With DFT-PBEsol, we obtain for gallium-I (-2.4% uniaxial strain along [010]) a N(E) within ~0.2 eV of EF of 0.232 states/eV per atom, a ΔE vs. the undeformed cell of 3.799 meV atom⁻¹ and a uniaxial stress (tension positive) of -2.354 GPa.
With DFT-PBE, we obtain for AuCrTe2 (P-3m1, trigonal) (remark: not the ground state) a N(E) within ~0.2 eV of EF of 0.354 states/eV per atom, an average band velocity magnitude at EF of 5.222 10⁵ m/s, a degree of spin polarisation around EF of 29.66 % and a largest atomic spin magnetic moment of 3.220 μB.
Calculations on HfNbC2 (P4/mmm, tetragonal) (+1.5% biaxial strain in the (001) plane) with DFT-PBEsol yield a N(E) within ~0.2 eV of EF of 0.301 states/eV per atom, an average band velocity magnitude at EF of 7.066 10⁵ m/s, a ΔE vs. the undeformed cell of 10.70 meV atom⁻¹ and a mean in-plane normal stress in the tension-positive convention of 9.574 GPa.
Calculations on Ca2Cd6SiGe (P4mm, tetragonal) (-0.8% uniaxial strain along [001]) with DFT-PBE (remark: doubtful) yield a N(E) within ~0.2 eV of EF of 0.342 states/eV per atom.
Calculations on CrNiTe2 (P-3m1, trigonal) (-3% uniaxial strain along [11-20]) with DFT-PBEsol yield a N(E) within ~0.2 eV of EF of 0.620 states/eV per atom, an average band velocity magnitude at EF of 3.935 10⁵ m/s, a degree of spin polarisation around EF of 35.97 %, a largest atomic spin magnetic moment of 2.781 μB, a ΔE vs. the undeformed cell of 4.614 meV atom⁻¹ and a uniaxial stress (tension positive) of -2.654 GPa.
With vdW-DF, we obtain for W2Ti2Si3Ge (Pmm2) a N(E) within ~0.2 eV of EF of 0.446 states/eV per atom.
Calculations on NiZnSn8 (C222, orthorhombic) (+1.5% biaxial strain in the (100) plane, other dimensions held) with DFT (LDA) yield a N(E) within ~0.2 eV of EF of 0.502 states/eV per atom.
With DFT-r2SCAN, we obtain for AuAgPb3 (C2, monoclinic) (on the lattice of AuAgSn3) a N(E) within ~0.2 eV of EF of 0.359 states/eV per atom.
With r2SCAN+SOC, we obtain for thorium monosilicide (P63/mmc, hexagonal) (started as NiAs type) a N(E) within ~0.2 eV of EF of 0.721 states/eV per atom, an average band velocity magnitude at EF of 3.689 10⁵ m/s and an E − E(Pnma) of 301.3 meV atom⁻¹.
With DFT-r2SCAN, we obtain for LiAu2As2 (I4/mmm, tetragonal) (on the lattice of LiAu2P2) a N(E) within ~0.2 eV of EF of 0.199 states/eV per atom.
Calculations on Co3Fe (Pm-3m, cubic) with MS2 yield a N(E) within ~0.2 eV of EF of 0.640 states/eV per atom, a degree of spin polarisation around EF of -57.35 % and a largest atomic spin magnetic moment of 2.776 μB.
With rSCAN, we obtain for WTiSi2 (Pmc21, orthorhombic) (+2% uniaxial strain along [001]) a N(E) within ~0.2 eV of EF of 0.691 states/eV per atom.
Calculations on gallium antimonide (P4/mmm, tetragonal) with DFT-PBE yield a N(E) within ~0.2 eV of EF of 0.473 states/eV per atom.
With DFT-PBEsol, we obtain for Sr2HfRuO6 (I4/m) a N(E) within ~0.2 eV of EF of 0.280 states/eV per atom, a degree of spin polarisation around EF of -96.37 % and a largest atomic spin magnetic moment of 1.077 μB.
With DFT (LDA), we obtain for TiTaCo6 (P4/mmm) (+3% biaxial strain in the (100) plane) a N(E) within ~0.2 eV of EF of 1.384 states/eV per atom, a degree of spin polarisation around EF of -11.00 % and a largest atomic spin magnetic moment of 0.322 μB.
With DFT (LDA), we obtain for Na2PbGeO4 (P-3m1, trigonal) (at 4 GPa) a N(E) within ~0.2 eV of EF of 0.544 states/eV per atom.
With DFT-PBEsol, we obtain for AlNi (C2/m) (on the lattice of AlCu) a N(E) within ~0.2 eV of EF of 0.442 states/eV per atom and an average band velocity magnitude at EF of 5.071 10⁵ m/s.
Calculations on PtSiCSn (P3m1, trigonal) (at 9 GPa) with DFT-PBE yield a N(E) within ~0.2 eV of EF of 0.300 states/eV per atom.
Calculations on TiCoGe (P-62m) with DFT (LDA) yield a N(E) within ~0.2 eV of EF of 0.830 states/eV per atom and a largest atomic spin magnetic moment of 0.000 μB.
With MS2, we obtain for IrCu3 (Cmmm, orthorhombic) a N(E) within ~0.2 eV of EF of 0.555 states/eV per atom and an average band velocity magnitude at EF of 5.085 10⁵ m/s.
Calculations on TaV3C4 (P-6m2) (on the lattice of TaNb3C4) with WC yield a N(E) within ~0.2 eV of EF of 0.751 states/eV per atom.
Calculations on MgSnPAs (R3m) with revTPSS (remark: doubtful) yield a N(E) within ~0.2 eV of EF of 0.093 states/eV per atom.
Calculations on LiMg2 (P-3m1, trigonal) (+0.75% uniaxial strain along [11-20]) with DFT-PBEsol yield a N(E) within ~0.2 eV of EF of 0.436 states/eV per atom, a ΔE vs. the undeformed cell of 0.184 meV atom⁻¹ and a uniaxial stress (tension positive) of 0.281 GPa.
With DFT-PBEsol, we obtain for ThAl2 (P6/mmm, hexagonal) (+2.4% uniaxial strain along [0001]) a N(E) within ~0.2 eV of EF of 0.222 states/eV per atom, a ΔE vs. the undeformed cell of 2.498 meV atom⁻¹ and a uniaxial stress (tension positive) of 1.535 GPa.